First-principles data

SrTm2S4 (space group Pnma) was studied in r²SCAN, where its me* (DOS) equals 0.57 m_0, its NC (300 K) equals 1.1e+19 per cm³, its splitting between the lowest and second-lowest conduction bands equals 0.31 eV, its effective hole mass equals 0.94 m_0, its valence band DOS mass equals 1.4 m_0 and its effective density of states in the valence band at room temperature equals 4.1e+19 per cm³.
Within r2SCAN+rVV10, CsTbTe4 (space group P4/nbm) (remark: 4f levels left out) is found to have an E_above_hull of 0.0 meV/atom, a ρ_calc of 6.03 g/cm3 and a formation energy with SOC of -1.128 eV atom⁻¹.
Within r²SCAN, Fe3Co (space group R-3m) is found to have an elastic shear modulus of 103 GPa, a Young's modulus (Y) of 262 GPa, a Poisson ratio (ν) of 0.28, a ρ_calc of 8.19 g/cm3, a K of 195 GPa and an A^U of 0.43.
Ag2Au8In3 (space group C2/m) was studied in r²SCAN, where its interband ε2 averaged over 800–2500 nm equals 39.
Ca3AgIn3Si2 (space group P-62m) was studied in r²SCAN, where its average Ca Bader charge equals 1.36 e, its average Ag Bader charge equals -0.92 e, its average In Bader charge equals -0.13 e and its average Si Bader charge equals -1.39 e.
Sr2AgAl7 (space group P4mm) was studied in r²SCAN, where its resistivity–mean free path product along the worst axis equals 150 ×10⁻¹⁶ Ω m².
LaPN2 (space group C2/c) was studied in r²SCAN, where its elastic shear modulus equals 29.8 GPa, its Young's modulus (Y) equals 79.8 GPa, its Poisson ratio (ν) equals 0.34, its ρ_calc equals 4.69 g/cm3, its K equals 78.5 GPa and its A^U equals 2.3.
Within r²SCAN, C15 LaRh2 is found to have an optical absorption per unit volume of a small spherical particle in water between 400 and 700 nm of 13 μm²/μm³ and an optical absorption per unit volume of a small spherical particle in water between 700 and 1350 nm of 3.1 μm²/μm³.
Within r²SCAN, HfCoB3 (space group Cmcm) is found to have a CIELAB lightness of 78, an a* of -3, a CIELAB b* of 7 and a chroma C* of 8.
Ca2PdSn2 (space group P4/mbm) was studied in r²SCAN, where its Im ε_inter at ħω = 0.5 eV equals 3.3, its Im ε_inter at ħω = 0.75 eV equals 5.0, its Im ε_inter at ħω = 1 eV equals 22, its Im ε_inter at ħω = 1.25 eV equals 34, its Im ε_inter at ħω = 1.5 eV equals 32 and its Im ε_inter at ħω = 2 eV equals 18.
Within r²SCAN, TiCoRhCu (space group Pmmm) is found to have an average Ti Bader charge of 1.46 e, an average Co Bader charge of -0.25 e, an average Rh Bader charge of -0.93 e and an average Cu Bader charge of -0.29 e.
Ag4AuGa4 (space group I4/mmm) was studied in r²SCAN, where its average Ag Bader charge equals -0.04 e, its average Au Bader charge equals -0.49 e and its average Ga Bader charge equals 0.16 e.
Within r2SCAN + SOC, rhodium tetrafluoride (space group Cmmm) is found to have a MAE/V of 8.94 MJ/m³ and a MAE of 3.4 meV per magnetic atom.
Within r²SCAN, Ag2GeO4 (space group Fddd) is found to have an O 2p PDOS per atom integrated over occupied states of 5.0 and a centre of gravity of the occupied O 2p states with respect to the top of the valence band of -3.39 eV.
RbVOCl4 (space group C2) was studied in r2SCAN+rVV10, where its E_form equals -1.90 eV atom⁻¹.
Within HSE06, SnNb6S8 (space group P-3) is found to have a computed energy gap including spin-orbit interaction of 0.00 eV.